Task: estimate the DFT-r2SCAN result for tetragonal AgMnOTe [P4/nmm].
Answer: electrons per atom (filled shells, Te 5s) 1.9, band centre from the Fermi level (filled shells, Te 5s) -11.31 eV, electrons per atom (filled shells, Te 5p) 4.7 and band centre from the Fermi level (filled shells, Te 5p) -2.72 eV

Q: What does DFT-r2SCAN give for monoclinic K4AmF10 [C2/m]?
A: The nearest neighbours (F–F) is 2.00 Å, the nearest neighbours (Am–F) is 2.17 Å and the nearest neighbours (K–F) is 2.59 Å.

Q: What does r2SCAN+rVV10 give for triclinic C4H9CaCl2N3O11 [P-1]?
A: The hole mass (at 8° from [101]) is 4.5 m_e and the hole mass (at 15° from [10−1]) is 17 m_e.

Q: What does DFT-r2SCAN give for monoclinic Nd2Te4O11 [C2/c]?
A: The elastic constant (C46) is -9.7 GPa.

Task: estimate the DFT-r2SCAN result for orthorhombic La5Co2In [Immm].
Answer: plasma frequency 3.09 eV, rms Fermi velocity 3.15 ×10⁵ m/s, resistivity times mean free path 17.8 ×10⁻¹⁶ Ω m², lowest plasma frequency 2.38 eV, highest plasma frequency 3.70 eV and resistivity times mean free path along best axis 12.6 ×10⁻¹⁶ Ω m²

Q: What does DFT-r2SCAN give for rhombohedral Ni2PtGe4 [R-3m]?
A: The states at Fermi level with spin-orbit coupling is 0.31 per eV per atom.

Q: What does r2SCAN+U give for tetragonal cesium tetrafluoromanganate(II) (Cs2MnF4) [I4/mmm]?
A: The hole mass (in the ab plane) is 27 m_e.

Task: estimate the r2SCAN+U result for monoclinic Sr2Co(PO4)2 [P21/c].
Answer: mean Bader basin volume (Sr) 17.2 Å³, mean Bader basin volume (Co) 9.9 Å³, mean Bader basin volume (P) 2.8 Å³ and mean Bader basin volume (O) 15.7 Å³

Q: What does DFT-r2SCAN give for Ca2RuPdN [P4/mmm]?
A: The nearest neighbours (Ru–N) is 1.88 Å, the nearest neighbours (Ca–N) is 2.46 Å and the nearest neighbours (Ca–Pd) is 3.10 Å.

Task: estimate the DFT-r2SCAN result for orthorhombic ordered In0.0625Ga0.875Al0.0625 [Amm2].
Answer: mean Bader charge (In) 0.13 e, mean Bader charge (Ga) -0.05 e and mean Bader charge (Al) 0.59 e

Task: estimate the DFT-r2SCAN result for hexagonal Y5Zr3Ni16As12 [P-62m].
Answer: mean Bader charge (Y) 1.74 e, mean Bader charge (Zr) 1.64 e, mean Bader charge (Ni) -0.18 e and mean Bader charge (As) -0.89 e

Q: What does DFT-r2SCAN give for NaOsF8 [P4/nmm]?
A: The hole mass (in the ab plane) is 47 m_e and the hole mass (along c) is 17 m_e.